{"formula": "Cd2ZnSe2S", "sg": "Cmc21", "case": "Vac_Zn", "xc": "DD-RSH-CAM", "remark": "further charges may be stable", "transition level above valence band (+4/+3) [eV]": 0.02, "transition level below conduction band (+4/+3) [eV]": 2.56, "transition level above valence band (+3/+2) [eV]": 0.03, "transition level below conduction band (+3/+2) [eV]": 2.55, "transition level above valence band (+2/0) [eV]": 0.85, "transition level below conduction band (+2/0) [eV]": 1.73}
{"formula": "DyBi2O4I", "sg": "P4/mmm", "case": "I_O", "xc": "DFT-HSE06", "remark": "4f levels left out", "transition level above valence band (+1/0) [eV]": 2.17, "transition level below conduction band (+1/0) [eV]": 0.00}
{"formula": "3R-silver gallium oxide", "case": "Cl_O", "xc": "DFT-HSE06", "remark": "further charges may be stable", "transition level above valence band (+1/0) [eV]": 1.98, "transition level below conduction band (+1/0) [eV]": 0.04}
{"formula": "MgHg2S3", "sg": "Imm2", "case": "Gd_Hg", "xc": "DFT-HSE06", "remark": "4f levels left out", "transition level above valence band (+1/0) [eV]": 1.53, "transition level below conduction band (+1/0) [eV]": 0.01}
{"formula": "BaLa2ZnS5", "sg": "I4/mcm", "case": "Li_Zn", "xc": "DD-RSH-CAM", "transition level above valence band (+1/-1) [eV]": 0.49, "transition level below conduction band (+1/-1) [eV]": 2.14}
{"formula": "LiGaW2O8", "sg": "P2/c", "case": "Tb on Li's site", "xc": "DD-RSH-CAM", "remark": "4f levels left out", "transition level above valence band (+2/+1) [eV]": 4.32, "transition level below conduction band (+2/+1) [eV]": 1.58, "transition level above valence band (+1/0) [eV]": 4.89, "transition level below conduction band (+1/0) [eV]": 1.01}
{"formula": "lanthanum arsenate (LaAsO4)", "sg": "I41/a", "case": "Zr_La", "xc": "DFT-HSE06", "transition level above valence band (+1/-1) [eV]": 4.05, "transition level below conduction band (+1/-1) [eV]": 2.23}
{"formula": "B-niobia", "sg": "C2/c", "case": "Nb_i", "xc": "DFT-HSE06", "remark": "further charges may be stable", "transition level above valence band (+2/+1) [eV]": 3.41, "transition level below conduction band (+2/+1) [eV]": 0.69}